Hf2TiNi3 (Pmmn) by r²SCAN → D(E$_F$) 0.63 per eV per atom
Sc$_4$Pd$_2$Ga$_5$ (P2/m) by r²SCAN → D(E$_F$) 0.51 per eV per atom
HgSnPo (P4/nmm) by r2SCAN+rVV10 → D(E$_F$) 0.099 per eV per atom
Hf$_2$Rh$_3$Sn$_2$ (R3m) by r²SCAN → D(E$_F$) 0.46 per eV per atom
La$_2$Cu$_3$Al (P6$_3$/mmc) by r²SCAN → D(E$_F$) 0.41 per eV per atom
YMnNi$_4$ (Cmmm) by r²SCAN → D(E$_F$) 0.58 per eV per atom
Rh$_2$WO$_6$ (P4$_2$/mnm) by r²SCAN → D(E$_F$) 0.028 per eV per atom
Fe2CoAl (Pmmm) by r²SCAN → D(E$_F$) 0.62 per eV per atom